Computed values

According to DFT (r2SCAN), a (001) film of In1 Pt3 Rh1 (~8 Å thick ({110} of the parent tetragonal lattice), outermost In replaced by Cd) has a computed band-gap energy of 0.0 eV.

According to hybrid DFT (HSE06), a neutral Sc-site vacancy (V$_\text{Sc}$) in In1 Sc1 Zn1 (#186) (36-atom host supercell) has a density of states within about 0.4 eV of the Fermi energy of 0.334 states/eV per atom.

At the PBEsol+DMFT level, Fe6Ga2N (P4/mmm) shows a largest screened d-shell local moment in the paramagnetic phase of 1.886 μ_B and a largest unscreened (instantaneous) d-shell local moment of 2.387 μ_B.

According to DFT (r2SCAN), the (10-11) surface of KCaBr3 (R-3) (12.5 Å film) has a surface energy of 0.3 J/m².